Simulation summary

CdHgSSe (R3m)
functional: Stillinger-Weber (force field)
shear modulus (Hill average): 28.39 GPa
Young's modulus (Hill average): 73.10 GPa
elastic constant C11: 97.29 GPa
elastic constant C12: 37.33 GPa
elastic constant C13: 35.96 GPa
elastic constant C33: 103.4 GPa

ZnIn₂HfO₆ (zinc indium hafnium oxide) (R-3)
functional: SevenNet-l3i5 (machine-learned potential)
shear modulus (Hill average): 52.35 GPa
Young's modulus (Hill average): 138.7 GPa
elastic constant C11: 230.4 GPa
elastic constant C12: 118.9 GPa
elastic constant C13: 77.04 GPa
elastic constant C33: 191.6 GPa

Ir₂PtRuSi₄ (iridium platinum ruthenium silicide) (Pm)
functional: MACE-MPA-0 (machine-learned potential)
shear modulus (Hill average): 88.49 GPa
Young's modulus (Hill average): 230.9 GPa
Poisson's ratio (Hill average): 0.305
longitudinal speed of sound in a polycrystal: 5.278 km/s
transverse speed of sound in a polycrystal: 2.796 km/s
elastic Debye temperature: 381.2 K

NbAs (I41md), on the lattice of NbP
functional: PBEsol
shear modulus (Hill average): 112.5 GPa
Young's modulus (Hill average): 295.7 GPa
elastic constant C11: 405.6 GPa
elastic constant C12: 243.7 GPa
elastic constant C13: 201.2 GPa
elastic constant C33: 314.7 GPa